Computed values

formula; symmetry; case; method; remark; result
CdS3Zn2; Cc; native S interstitial, in the growth that favours it most; r²SCAN with HSE06 band edges; -; "formation energy in the +2 charge state with the Fermi level at the valence band maximum 1.52 eV; formation energy in the +1 charge state with the Fermi level at the valence band maximum 1.38 eV; formation energy in the 0 charge state with the Fermi level at the valence band maximum 2.01 eV; formation energy in the -1 charge state with the Fermi level at the valence band maximum 5.11 eV; formation energy in the -2 charge state with the Fermi level at the valence band maximum 7.84 eV"
strontium orthostannate; Cmce; Sn-site Cr, in the growth that favours it most; r²SCAN with HSE06 band edges; -; formation energy with the Fermi level at midgap 0.28 eV
magnesium germanium nitride; Cm; Mg monovacancy, site 2a at 0.25 0 0.75, in equilibrium with the phases into which the crystal would decompose; r²SCAN with HSE06 band edges; further charges may be stable; formation energy with the Fermi level at midgap 4.95 eV
Ag4P2S7; C2/c; Ag monovacancy, site 8f at 0.04 0.22 0.05, in the growth that favours it most; r²SCAN with HSE06 band edges; -; "formation energy in the 0 charge state with the Fermi level at the valence band maximum 0.93 eV; formation energy in the -1 charge state with the Fermi level at the valence band maximum 1.05 eV"
vacancy-ordered double perovskite rubidium hexachlorozirconate(111) surface; -; RbCl3 termination above Zr, from the bulk band edges; HSE06 hybrid DFT; -; IP 7.72 eV
MnWF6; R-3; (01-12) surface, ending in F over 2 F, from the bulk band edges; r²SCAN+U; -; IP 7.07 eV
Cl2Se2U; C2/m; -; HSE06 hybrid DFT; -; calculated monolayer bandgap E_g 2.43 eV
F6MnSr(0001) surface; R-3; a half-occupied layer of Sr termination above 3 F, from the bulk band edges; HSE06 hybrid DFT; -; CBM depth below vacuum 4.62 eV
tetrabasic lead sulfate; P21/c; Pb-site Li, site 4e at 0.38 0.06 0.62; r²SCAN with HSE06 band edges; further charges may be stable; "transition level ε(0/1-) measured from the VBM 0.73 eV; transition level ε(0/1-) measured down from the CBM 2.71 eV"
Si2Te; Cmcm; (010) surface, ending in Te over Si; r²SCAN+rVV10; -; Δz of surface Te (positive away from the slab center) -0.01 Å
Ba2O8Sn3(110) surface; C2/m; O termination above O and Ba; r2SCAN meta-GGA; -; "position of filled surface states above the valence band edge 0.32 eV; mean tensile surface stress (τ_11 + τ_22)/2 1.2 N/m"
Al2As4Ba2Mg(001) surface; C2/m; Ba termination above As, from the bulk band edges; r²SCAN+rVV10; The ionisation energy lies outside the usual range, so it may be wrong; IP 1.47 eV
WC-type tantalum nitride; -; isolated Pd impurity; r2SCAN meta-GGA; "it replaces Ta; with a chemical potential of -1.59 eV for the replaced atom"; E_sol relative to the pure solute element 2.64 eV
SrxBa1−xBi2Ta2O9 (x = 0.25); I4/mmm; configurationally random alloy; HSE06 hybrid DFT; The cell didn't keep the structure that is given, since the atoms of one kind of site moved 0.51 Å together, so its values are those of a distorted form; bandgap to the lowest conduction state at the zone-edge wave vector (0, 0, 1) 3.75 eV
C1b MnNiSb(100) surface; -; MnSb termination above Ni; r2SCAN meta-GGA; -; electron work function 4.26 eV
bismuth triiodide; P-31m; Bi-site Cr; r²SCAN+rVV10 with HSE06 band edges; -; "transition level ε(0/1-) measured from the VBM 1.95 eV; transition level ε(0/1-) measured down from the CBM 0.94 eV"